Computed values

r²SCAN predicts that Ir$_{3}$Co$_{16}$ (space group P$\bar{3}$m1, trigonal) has a shear modulus of 112 GPa and a Young's modulus of 290 GPa.

r2SCAN+rVV10 predicts that Na3Ba4AgTe3SeF4 (space group Cm) has a shear modulus of 21 GPa and a Young's modulus of 53 GPa.